Within DFT-HSE06, a substitutional As atom complexed with a substitutional Pt atom (AsSi–PtSi) in diamond cubic elemental silicon (charge 0, spin 1/2, about Cs symmetry, nucleus: Si with 1 Pt at 2.31 Å and 3 Si at 2.33 to 2.39 Å, 2.31 Å from the atom with the most spin) is found to have a spin density integrated over the atom's Voronoi cell of 0.015 electrons, a s-orbital spin population in the atom's PAW sphere of -0.002 electrons, a N$_{p}$↑ − N$_{p}$↓ in the atom's PAW sphere of -0.005 electrons and a d-orbital spin population in the atom's PAW sphere of 0.005 electrons.